Computed values

| formula | symmetry | system | theory | remark | result |
|---|---|---|---|---|---|
| Σ3 (22-1)/(001)[1-10] asymmetric tilt grain boundary in CsCl-type IrAl | - | - | r²SCAN | - | shortest Al-Al distance 2.65 Å; shortest Al-Ir distance 2.46 Å; shortest Ir-Ir distance 2.72 Å |
| the Σ5 (740)/(810)[001] asymmetric tilt grain boundary in fcc Al | - | - | r²SCAN | - | shortest Al-Al distance 2.54 Å |
| AlRu | #221 | under uniaxial strain perpendicular to (110), in-plane lattice parameters fixed | r²SCAN | run without spin, though a magnetic state lies lower at the highest stress; past the first instability in r2SCAN | shortest Al-Al distance (among the unstrained crystal's neighbours, at the highest stress) 2.98 Å; longest Al-Al distance (among the unstrained crystal's neighbours, at the highest stress) 3.36 Å |